Q: What does HSE06 on r²SCAN geometries give for an O atom (bonded to 1 In and 2 Ga; 2.92 Å from the defect) at an O vacancy (charge 0; the missing O was bonded to 2 In and 2 Ga; nearest metals Ga at 1.6 Å, Ga at 1.7 Å, In at 2.6 Å, In at 2.8 Å and Ga at 3.4 Å) in non-crystalline In-Ga oxide of metal composition In:Ga = 2:1 (remark: such values missed their lab check; a learned potential made the glass; includes a lasting rearrangement of the glass; the sign means little, as η is near 1)?
A: The quadrupole coupling C_Q of ¹⁷O is 2.43 MHz.

Q: What does LAK on r²SCAN geometries give for an O atom (bonded to 1 In, 1 Ga and 2 Zn; 3.82 Å from the defect) at interstitial H (charge +1; as a hydroxyl; nearest metals Zn at 2.2 Å, Zn at 2.6 Å, Ga at 2.7 Å, Ga at 2.8 Å and In at 2.9 Å) in amorphous In-Ga-Zn-O (In:Ga:Zn = 1:2:1) (remark: such values missed their lab check; a learned potential made the glass)?
A: The quadrupole coupling C_Q of ¹⁷O is 1.11 MHz.

Task: estimate the r2SCAN result for an O atom (bonded to 2 In and 1 Ga; 2.89 Å from the defect) at an O vacancy with one H 2.0 Å away (charge -1; as H on metal; the missing O was bonded to 3 In and 1 Ga; the metals nearest to the vacant site are Ga at 1.8 Å, In at 1.8 Å, In at 2.2 Å, In at 2.4 Å and Ga at 3.8 Å) in amorphous In-Ga-Zn-O (In:Ga:Zn = 3:2:1) (remark: such values missed their lab check; a learned potential made the glass; it may ionize in a larger cell; metals trap two of the electrons, and in HSE06 such forms are almost never as stable as charge +1).
Answer: quadrupole coupling C_Q of ¹⁷O 5.08 MHz and field-gradient asymmetry η 0.17

Task: estimate the HSE06 on r²SCAN geometries result for an O atom (neighbours Zn at 1.88 Å (which has 4 O), Zn at 1.88 Å (4 O), Zn at 1.94 Å (4 O); 3.63 Å from the defect) at an O vacancy with one H 4.8 Å away (charge -1; as H on metal; the missing O was bonded to 1 In and 2 Zn; the metals nearest to the vacant site are In at 1.4 Å, Zn at 2.0 Å, Zn at 2.5 Å, Zn at 3.1 Å and Zn at 3.3 Å) in amorphous In-Ga-Zn oxide (In:Ga:Zn = 1:1:2) (remark: such values missed their lab check; a learned potential made the glass; metals trap two of the electrons, and in HSE06 such forms are almost never as stable as charge +1).
Answer: quadrupole coupling C_Q of ¹⁷O 4.94 MHz and field-gradient asymmetry η 0.57

Q: What does HSE06 on r²SCAN geometries give for an O atom (bonded to 4 In; 2.84 Å from the defect) at an O vacancy (charge +2; the missing O was bonded to 3 In; nearest metals In at 1.9 Å, In at 2.2 Å, In at 2.5 Å, In at 3.0 Å and In at 3.2 Å) in non-crystalline In-Zn oxide of metal composition In:Zn = 2:1 (remark: such values missed their lab check; a learned potential made the glass)?
A: The quadrupole coupling C_Q of ¹⁷O is -3.54 MHz.

Q: What does HSE06 on r²SCAN geometries give for an O atom (bonded to 2 In and 2 Zn; 3.46 Å from the defect) at interstitial H (charge +1; as a hydroxyl; nearest metals Zn at 2.5 Å, Zn at 2.5 Å, Zn at 2.7 Å, Zn at 2.7 Å and In at 2.8 Å) in non-crystalline In-Zn oxide of metal composition In:Zn = 1:2 (remark: such values missed their lab check; a learned potential made the glass)?
A: The quadrupole coupling C_Q of ¹⁷O is 1.84 MHz.

Q: What does HSE06 on r²SCAN geometries give for an O atom (bonded to 1 In and 2 Ga; 2.88 Å from the defect) at an O vacancy holding one H (charge -1; as H on metal; the missing O was bonded to 3 Ga; nearest metals Ga at 1.9 Å, Ga at 2.1 Å, Ga at 2.4 Å, Ga at 2.7 Å and Ga at 3.4 Å) in non-crystalline In-Ga oxide of metal composition In:Ga = 1:2 (remark: such values missed their lab check; a learned potential made the glass; it may ionize in a larger cell; metals trap two of the electrons, and in HSE06 such forms are almost never as stable as charge +1)?
A: The quadrupole coupling C_Q of ¹⁷O is 3.94 MHz.

Task: estimate the HSE06 on r²SCAN geometries result for an O atom (bonded to 3 In and 1 Zn at 1.92 to 2.20 Å) in non-crystalline In-Zn oxide of metal composition In:Zn = 5:1 (defect-free, quenched sample 6) (remark: such values missed their lab check; a learned potential made the glass).
Answer: quadrupole coupling C_Q of ¹⁷O 2.17 MHz

Task: estimate the r2SCAN result for an O atom (bonded to 3 In and 1 Ga; 3.32 Å from the defect) at interstitial H (charge +1; as a hydroxyl; nearest metals Zn at 2.3 Å, Zn at 2.4 Å, Zn at 2.5 Å, Ga at 2.6 Å and In at 2.9 Å) in amorphous InGaZnO4 (cooled at 3 K/ps) (remark: such values missed their lab check; a learned potential made the glass; includes a lasting rearrangement of the glass).
Answer: quadrupole coupling C_Q of ¹⁷O -2.65 MHz and field-gradient asymmetry η 0.52

Q: What does HSE06 on r²SCAN geometries give for an O atom (bonded to 4 In; 3.41 Å from the defect) at an O vacancy (charge +2; the missing O was bonded to 4 In; nearest metals In at 2.1 Å, In at 2.2 Å, In at 2.5 Å, In at 2.7 Å and In at 3.0 Å) in amorphous In-Ga-Zn-O (In:Ga:Zn = 10:1:1) (remark: such values missed their lab check; a learned potential made the glass; includes a lasting rearrangement of the glass)?
A: The quadrupole coupling C_Q of ¹⁷O is 2.95 MHz.

Task: estimate the HSE06 on r²SCAN geometries result for an O atom (neighbours Zn at 2.03 Å (which has 4 O), In at 2.10 Å (5 O), In at 2.11 Å (6 O), In at 2.17 Å (6 O); 3.94 Å from the defect) at an O vacancy with one H 2.7 Å away (charge -1; as H on metal; the missing O was bonded to 1 In and 3 Zn; the metals nearest to the vacant site are Zn at 1.6 Å, Zn at 1.8 Å, In at 2.0 Å, Zn at 2.2 Å and Zn at 3.1 Å) in amorphous In-Ga-Zn-O (In:Ga:Zn = 5:1:6) (remark: such values missed their lab check; a learned potential made the glass; it may ionize in a larger cell; metals trap two of the electrons, and in HSE06 such forms are almost never as stable as charge +1).
Answer: quadrupole coupling C_Q of ¹⁷O 3.75 MHz and field-gradient asymmetry η 0.53

Task: estimate the LAK on r²SCAN geometries result for an O atom (bonded to 3 Ga; 2.62 Å from the defect) at interstitial H (charge -1; as a hydroxyl; nearest metals Zn at 2.4 Å, Ga at 2.4 Å, Ga at 2.4 Å, Ga at 2.5 Å and Ga at 2.7 Å) in amorphous In-Ga-Zn oxide (In:Ga:Zn = 1:4:1) (remark: such values missed their lab check; a learned potential made the glass; metals trap two of the electrons, and in HSE06 such forms are almost never as stable as charge +1; includes a lasting rearrangement of the glass).
Answer: quadrupole coupling C_Q of ¹⁷O 6.04 MHz

Q: What does LAK on r²SCAN geometries give for an O atom (bonded to 1 In, 1 Ga and 2 Zn; 3.32 Å from the defect) at an O vacancy holding two H (charge 0; as two H on metals; the missing O was bonded to 4 Zn; nearest metals Zn at 1.8 Å, Zn at 2.1 Å, Zn at 2.4 Å, Zn at 2.8 Å and Ga at 3.4 Å) in amorphous In-Ga-Zn-O (In:Ga:Zn = 1:3:6) (remark: such values missed their lab check; a learned potential made the glass)?
A: The quadrupole coupling C_Q of ¹⁷O is -3.31 MHz.

Q: What does HSE06 on r²SCAN geometries give for an O atom (bonded to 2 Ga and 1 Zn at 1.83 to 1.95 Å) in non-crystalline Ga-Zn oxide of metal composition Ga:Zn = 2:1 (defect-free, quenched sample 4) (remark: such values missed their lab check; a learned potential made the glass)?
A: The quadrupole coupling C_Q of ¹⁷O is 6.29 MHz.

Task: estimate the r2SCAN result for an O atom (bonded to 3 Ga; 3.08 Å from the defect) at interstitial H (charge -1; as a hydroxyl; nearest metals Ga at 2.3 Å, Ga at 2.3 Å, Ga at 2.4 Å, Ga at 2.5 Å and Ga at 2.9 Å) in amorphous Ga2O3 (remark: such values missed their lab check; a learned potential made the glass; metals trap two of the electrons; includes a lasting rearrangement of the glass).
Answer: quadrupole coupling C_Q of ¹⁷O 5.68 MHz and field-gradient asymmetry η 0.53

Task: estimate the HSE06 on r²SCAN geometries result for an O atom (bonded to 1 In, 1 Ga and 2 Zn at 1.94 to 2.27 Å) in amorphous In-Ga-Zn oxide (In:Ga:Zn = 2:1:3) (defect-free, quenched sample 6) (remark: such values missed their lab check; a learned potential made the glass; the sign means little, as η is near 1).
Answer: quadrupole coupling C_Q of ¹⁷O -2.06 MHz

Q: What does LAK on r²SCAN geometries give for an O atom (bonded to 2 In and 1 Ga; 2.59 Å from the defect) at an O vacancy holding one H (charge -1; as H on metal; the missing O was bonded to 2 In and 2 Ga; nearest metals Ga at 1.9 Å, In at 2.1 Å, In at 2.2 Å, Ga at 2.3 Å and Ga at 3.6 Å) in non-crystalline In-Ga oxide of metal composition In:Ga = 1:1 (remark: such values missed their lab check; a learned potential made the glass; metals trap two of the electrons, and in HSE06 such forms are almost never as stable as charge +1)?
A: The quadrupole coupling C_Q of ¹⁷O is 5.13 MHz.

Task: estimate the HSE06 on r²SCAN geometries result for an O atom (bonded to 3 In and 1 Ga; 2.56 Å from the defect) at an O vacancy (charge +2; the missing O was bonded to 3 In and 1 Ga; nearest metals In at 2.2 Å, In at 2.3 Å, Ga at 2.4 Å, In at 2.5 Å and In at 3.3 Å) in amorphous In-Ga-Zn-O (In:Ga:Zn = 2:1:1) (remark: such values missed their lab check; a learned potential made the glass).
Answer: quadrupole coupling C_Q of ¹⁷O 3.42 MHz

Q: What does LAK on r²SCAN geometries give for an O atom (bonded to 3 In; 3.21 Å from the defect) at an O vacancy (charge 0; the missing O was bonded to 3 In and 1 Ga; nearest metals In at 1.7 Å, In at 2.0 Å, Ga at 2.4 Å, In at 2.7 Å and In at 3.6 Å) in non-crystalline In-Ga oxide of metal composition In:Ga = 3:1 (remark: such values missed their lab check; a learned potential made the glass)?
A: The quadrupole coupling C_Q of ¹⁷O is 4.62 MHz.

Q: What does r2SCAN give for an O atom (bonded to 1 In and 2 Ga; 3.67 Å from the defect) at an O vacancy holding one H (charge +1; as H on metal; the missing O was bonded to 3 Ga; nearest metals Ga at 2.0 Å, Ga at 2.1 Å, Ga at 2.2 Å, In at 3.5 Å and In at 3.7 Å) in non-crystalline In-Ga oxide of metal composition In:Ga = 1:5 (remark: such values missed their lab check; a learned potential made the glass)?
A: The quadrupole coupling C_Q of ¹⁷O is 5.40 MHz and the field-gradient asymmetry η is 0.17.

Task: estimate the LAK on r²SCAN geometries result for an O atom (bonded to 4 Zn; 3.31 Å from the defect) at an O vacancy holding one H (charge +1; as H on metal; the missing O was bonded to 1 Ga and 2 Zn; nearest metals Ga at 1.8 Å, Zn at 1.9 Å, Zn at 2.4 Å, Zn at 3.3 Å and Zn at 3.4 Å) in non-crystalline Ga-Zn oxide of metal composition Ga:Zn = 1:2 (remark: such values missed their lab check; a learned potential made the glass).
Answer: quadrupole coupling C_Q of ¹⁷O -1.71 MHz

Q: What does LAK on r²SCAN geometries give for an O atom (bonded to 2 In and 2 Zn; 2.60 Å from the defect) at an O vacancy holding one H (charge -1; as H on metal; the missing O was bonded to 2 In and 1 Zn; nearest metals Zn at 1.9 Å, In at 2.1 Å, In at 2.2 Å, Zn at 2.6 Å and Zn at 2.9 Å) in non-crystalline In-Zn oxide of metal composition In:Zn = 1:3 (remark: such values missed their lab check; a learned potential made the glass; it may ionize in a larger cell; metals trap two of the electrons, and in HSE06 such forms are almost never as stable as charge +1)?
A: The quadrupole coupling C_Q of ¹⁷O is 1.52 MHz.

Q: What does r2SCAN give for an O atom (bonded to 4 In at 2.11 to 2.23 Å) in amorphous In2O3 (defect-free, quenched sample 6) (remark: such values missed their lab check; a learned potential made the glass)?
A: The quadrupole coupling C_Q of ¹⁷O is 2.29 MHz and the field-gradient asymmetry η is 0.08.

Q: What does HSE06 on r²SCAN geometries give for an O atom (bonded to 1 In, 1 Ga and 1 Zn at 1.85 to 2.17 Å) in amorphous In-Ga-Zn-O (In:Ga:Zn = 4:1:1) (defect-free, quenched sample 5) (remark: such values missed their lab check; a learned potential made the glass; the sign means little, as η is near 1)?
A: The quadrupole coupling C_Q of ¹⁷O is 4.24 MHz.